Calculated properties

## gas-phase ion-pair formation e⁻ + Mg(OH)(dmap) → Mg(OH)⁻ + dmap⁺ (rearranged) + e⁻, dmap: 1-dimethylamino-2-propoxo
r2SCAN-D4//ωB97X-D3(BJ) results
remark: not checked against measurements
thermochemical onset at 0 K: 8.06 eV

## thermal molybdenum ALD on Mo(111) with allyl(cyclopentadienyl)molybdenum dicarbonyl followed by H2O, doses: 10 Pa for 2 s then 100 Pa for 10 s, with 5 s purges
a mean-field microkinetic model on r2SCAN+rVV10//rev-vdW-DF2 (worse than guessing on published processes) results
remark: this model missed its lab check; the precursor already loosens a ligand as it lands; the model has no sink for the precursor's carbon, so any that stays limits growth; saturation is unsure, as dense layers rebuild the surface
ALD window lower temperature limit, 50–400 °C scan: 375 °C

## the gas-phase dissociative ionization e⁻ + Te(NH2)(OtBu) → Te(OtBu) + NH2⁺ + 2 e⁻
PBE0-D3(BJ)//ωB97X-D3(BJ) results
remark: not checked against measurements
thermochemical onset at 0 K: 13.45 eV

## breaking of the W-O bond in a cluster model of WO3, WO2(OH)-OWO2OH, on reaction with HF in the aqueous phase, 2 additional explicit H₂O, etchant at 1 mol L⁻¹, path starting with binding of the new group at the metal center
ωB97M-V/C-PCM//B3LYP-D4 results
remark: this method missed its lab check; no saddle was found, so a constrained structure stands in for it; includes the metal's uptake of water; the metal may hold too few waters; forms with a further bridge, which can be much lower, were left out
Gibbs free energy of TS3 (W-O bond cleavage) relative to the separated reactants at 25 °C: -12.3 kJ mol⁻¹

## 2H-MoTe2 (P63/mmc) with a substitutional Re_Mo density of 4.1×10²⁰ cm⁻³ (3.12% of the Mo sublattice), bulk van der Waals crystal, ordered neutral dopants, lattice fixed at undoped-host r2SCAN+rVV10 values, mm2 (C2v) site, without spin-orbit coupling
TASK on r2SCAN+rVV10 geometries results
remark: not checked against measurements; another form is close in energy, and other methods may prefer it
change in VBM energy due to doping, with the host atom cores as reference: -0.012 eV
Bloch spectral weight of the VB edge: 93 %
Re contribution to the valence band maximum: 2.8 %
valence-band-edge spin splitting ΔEv (minority − majority): 0.037 eV
ΔEC on doping (host-core aligned): -0.026 eV
spectral weight retained by the conduction band edge: 78 %

## the third intermediate in the aqueous cleavage of the Ta-O bond of TaO(OH)2-OTaO(OH)2 (a cluster model of Ta2O5) by H3PO4, 6 further explicit waters, etchant at 1 mol/L, a path on which the metal first binds the new group; at this point: with the bond whole and a new group other than water on the metal
ωB97M-V/SMD//B3LYP-D4 results
Wiberg bond index of the Ta–O bond to the leaving group: 0.27
IAO charge on the central Ta atom: 2.01 e
IAO-derived partial atomic charge on the O being displaced: -0.70 e

## HfO2 (amorphous, 6.7 surface F per nm²), O atom (bonded to N, and to Hf of the surface) of intact adsorbed N2O, adsorbed at a surface density of 0.84 × 10¹⁴ per cm²
PBEsol ΔSCF on r2SCAN+rVV10 geometries results
remark: not checked against measurements; one small patch, and a learned potential made the glass; the surface is metastable, as it has a lower form
O 1s core-level shift (CLS) from the line of O bound to N in gas-phase N2O: -0.16 eV

## Na on W's site in amorphous W50Si20N30, mean over sites
PBEsol on r2SCAN geometries results
remark: not checked against measurements; a learned potential made the glass; only 1 site gave a value; sites were chosen for an easy hop of the host's atom
ΔE‡ for the hop into a neighboring W vacancy: 0.74 eV

## SiO2 on the polar faces of 4H-SiC (model 3), C atom (bonded to 3 Si at 1.87 to 2.00 Å and 1 P at 1.90 Å; bonded to the added P; 1.3 Å into the 4H-SiC from the interface at the Si face (0001) of 4H-SiC) at a Si dangling bond (backed by three C) with P in place of the Si (charge 0; 0.5 Å into the 4H-SiC from the interface at the Si face (0001) of 4H-SiC) in a stack
PBEsol ΔSCF on HSE06 geometries results
remark: atoms' shifts narrowly missed their lab check; one small model of the interface
shift in the carbon 1s core-electron binding energy from its mean inside the pristine 4H-SiC: 0.45 eV
initial-state contribution to the C 1s core-level shift relative to the mean line position inside defect-free 4H-SiC: 0.58 eV
final-state contribution to the C 1s core-level shift relative to the mean line inside defect-free 4H-SiC: -0.13 eV

## orthorhombic lead(II) zirconate, Mn_Zr defect, at the chemical-potential limit giving the lowest formation energy, Δμ(Mn) = -4.33 eV, Δμ(Zr) = -9.04 eV (elemental references)
r2SCAN with HSE06 band edges results
remark: not checked against measurements
defect formation energy of the +2 charge state for EF at the valence band edge: 0.69 eV
defect formation energy of the +1 charge state for EF at the valence band edge: 0.60 eV
defect formation energy of the 0 charge state for EF at the valence band edge: 0.79 eV
defect formation energy of the -1 charge state for EF at the valence band edge: 2.61 eV
defect formation energy of the -2 charge state for EF at the valence band edge: 4.93 eV
defect formation energy of the -3 charge state for EF at the valence band edge: 9.00 eV

## hexagonal lanthanum sesquioxide, Cr_La defect, charge 0, spin 3/2, about Cs symmetry, nucleus: La with 7 O at 2.37 to 2.78 Å, 3.9 Å from the atom with the most spin, mean of 2 alike
r2SCAN on HSE06 geometries results
remark: hardly checked against measurements for such a metal; the isotropic part lacks core polarization
isotropic hyperfine constant a_iso of ¹³⁹La: -1.60 MHz
¹³⁹La dipolar hyperfine term A_dip (A∥ = A_iso + 2A_dip): -0.26 MHz

## 2H-MoSe2 (P63/mmc) with N on 1% of the Se sites (3.2×10²⁰ cm⁻³), bulk layered crystal, periodic array of neutral dopants, at the undoped r2SCAN+rVV10 lattice, no spin-orbit coupling
TASK on r2SCAN+rVV10 geometries results
remark: not checked against measurements; its carriers are neither clearly free nor bound
ΔEC on doping (host-core aligned): 0.025 eV
spectral weight retained by the conduction band edge: 94 %
projection of the CBM state onto N: 0.0 %
exchange splitting of the conduction band minimum (minority minus majority spin): 0.009 eV